Simulation summary

Task: estimate the GGA-PBEsol result for Ta2TiO6 (Cm, monoclinic).
Answer: theoretical band-gap energy 0.00 eV

Q: What does GGA-PBEsol give for a neutral Va_{Co} center in FeCoNi2 (P4/mmm, tetragonal) (32-atom supercell, referenced to the pure elements)?
A: The defect formation enthalpy ΔHf is 1.79 eV.

Task: estimate the r2SCAN+D3(BJ) result for a neutral Va_{S} center (site 2 of 4) in ordered PtSSe0.5Te0.5 (Cm, monoclinic) (periodic cell with 36 atoms).
Answer: density of states N(E) averaged over approximately EF ± 0.4 eV 0.243 states/eV per atom

Task: estimate the r²SCAN result for a neutral Cu_{i} center in CaInVF6 (P312, trigonal) (27-atom supercell, referenced to the pure elements) (remark: doubtful: it includes the strain energy of another functional's geometry).
Answer: defect formation enthalpy ΔHf 1.97 eV